Computed values

DFT-HSE06 run on Hf4GaGeC2 (P-6m2), Y substituting for Hf (site 2 of 2), 1 in 16 finished: density of states within about 0.4 eV of the Fermi level = 0.257 states/eV per atom
r2SCAN+SOC run on orthorhombic Nb6WIr (#38), niobium-site vanadium (site 1 of 4), on 1 of 24 sublattice sites finished: density of states within about 0.4 eV of the Fermi level = 0.703 states/eV per atom
r2SCAN+SOC run on monoclinic Ba15LaBi4Se8 (#6) finished: density of states within about 0.4 eV of the Fermi level = 0.680 states/eV per atom
rev-vdW-DF2 run on triclinic CaPdGa11 (#2), neutral gallium vacancy (7-fold site), 26-atom host supercell finished: density of states within about 0.4 eV of the Fermi level = 0.367 states/eV per atom
DFT (LDA) run on trigonal Co2AlSi2 (#164), cobalt-site magnesium, on 1 of 12 sublattice sites finished: density of states within about 0.4 eV of the Fermi level = 0.278 states/eV per atom
DFT (LDA) run on tetragonal NbV4Pt5 (#123), platinum-site gold (site 3 of 3), Au doping level: 20% finished: density of states within about 0.4 eV of the Fermi level = 0.925 states/eV per atom
rev-vdW-DF2 run on L12-ordered Fe3Pt finished: density of states within about 0.4 eV of the Fermi level = 1.215 states/eV per atom, spin polarisation near the Fermi level = -44.05 %, largest spin moment on one atom = 2.653 μB; vs observed: ordered moment 2.7 μB (ordered fcc, for Fe)
DFT-r2SCAN run on rhombohedral BaIrNiZn (#160), zinc-site gold, on 1 of 8 sublattice sites finished: density of states within about 0.4 eV of the Fermi level = 0.628 states/eV per atom